| crystal | space group | case | functional | result |
|---|---|---|---|---|
| MoNi7 | P-6m2, No. 187 | - | HSEsol | density of states within about 0.4 eV of the Fermi energy 0.679 states/eV per atom |
| Y2Cu2O5 | C2/m | (010) surface, 7.8 Å film | PET-OMat-S (machine-learned potential) | surface energy σ 1.00 J/m² |
| CrCoP | Pnma, No. 62 | - | DFT (r2SCAN) | density of states within about 0.4 eV of the Fermi energy 0.695 states/eV per atom; electron spin polarization in an energy window around EF 18.19 %; largest local spin magnetic moment μ_spin 2.843 μ_B |
| LiSr2SiO4F | P21/m, No. 11 | Na-for-Li substitution, 1 in 4 | PET-OMat-S (machine-learned potential) | substitution energy E_sub 0.84 eV |